Simulation summary

When an O interstitial defect near the Al2O3–GaN(0001) interface (2.2 Å into the GaN from interface 1, the Ga face, (0001), of GaN against Al2O3, bonded to 4 Ga at charge +2, bonded to 3 Ga at charge -2) is calculated with HISS (remark: one site in one model; includes a wider rearrangement of the stack; the defect moves or rebonds away from this site; its depth differs with its charge; the same calculation in HSE06 missed its lab check), the energy of the +2/+1 transition level relative to the valence-band edge of GaN is 1.42 eV and the energy of the +1/0 transition level relative to the valence-band edge of GaN is 2.28 eV.
When a Si dangling bond (backed by three N) with Sb in place of the Si near the interface of Si3N4 on the polar faces of GaN (5.1 Å into the amorphous Si3N4 from interface 2, the N face, (000-1), of GaN against Si3N4) is calculated with HISS (remark: one site in one model; a metastable level in HSE06; the carrier is trapped on other atoms nearby; the same calculation in HSE06 missed its lab check), the energy of the +1/0 transition level relative to the valence-band edge of GaN is 1.23 eV.
When a gallium vacancy near the interface of SiO2 with the two polar faces of GaN (3.3 Å deep in GaN from interface 1, the Ga-polar (0001) face of GaN in contact with SiO2, 4-fold N coordinated) is calculated with HISS (remark: one site in one model; the defect moves or rebonds away from this site; not converged with the cell's size; the same calculation in HSE06 missed its lab check), the energy of the +4/+3 transition level relative to the valence-band edge of GaN is 0.20 eV.
When a V_O–N complex near the HfO2/GaN(0001) interface (interface 1, GaN (0001) (Ga face)/amorphous HfO2, d = 0.8 Å into the HfO2) is calculated with r2SCAN (remark: one site in one model; includes a wider rearrangement of the stack; the same calculation in HSE06 missed its lab check), the energy of the +3/+2 transition level relative to the valence-band edge of GaN is 0.22 eV, the energy of the +2/+1 transition level relative to the valence-band edge of GaN is 0.37 eV and the energy of the +1/-1 transition level relative to the valence-band edge of GaN is 0.62 eV.